Calculated properties

Task: estimate the RPBE//rev-vdW-DF2 result for the conversion of adsorbed CH3N(CH)CH2 and adsorbed oxygen into adsorbed CH3N(C)CH2 and adsorbed OH on Mo(110).
Answer: activation barrier from the separately adsorbed reactants 1.18 eV

Q: What does r2SCAN+rVV10//rev-vdW-DF2 give for the conversion of adsorbed CH3C(O)2CHC(CH2)O and adsorbed oxygen into adsorbed CH3C(O)2CHC(CH)O and adsorbed OH on Ru(10-15) (remark: the same calculation in rev-vdW-DF2 missed its lab check)?
A: The activation barrier from the separately adsorbed reactants is 1.96 eV.